Simulation summary

[DFT (PBEsol)] O₈Sr₃TaV (R3m): frequency of the lowest Γ-point optical mode (negative values denote imaginary frequencies) = -135.5 cm^-1, mean high-frequency relative permittivity = 3.759, zero-frequency electronic refractive index (directional average) = 1.939, signed birefringence (nε − nω) = 0.029
[DFT (PBEsol)] Cu₂MgSr (R3̄m): (ρλ)_avg over directions = 12.08 10⁻¹⁶ Ω m², basal-plane resistivity scaling figure of merit (ρ0λ) = 10.07 10⁻¹⁶ Ω m², ρλ along the c-axis = 20.11 10⁻¹⁶ Ω m², VRH Poisson's ratio = 0.307, polycrystalline longitudinal sound velocity = 3.904 km/s, vt (polycrystal) = 2.059 km/s